We ran DFT-PBEsol on Cd5Ga3 [C2/m] (at the lattice parameters of Tl5Ga3) and found that its mean NN distance is 3.121 Å and its mean distance d_avg of the 12 nearest atoms from the Cd site is 3.275 Å.

When 1T-titanium(IV) sulfide (biaxially strained by +1% in the (0001) plane) is calculated with r2SCAN+rVV10 (remark: without LO-TO splitting), the ω_max(Γ) is 370 1/cm.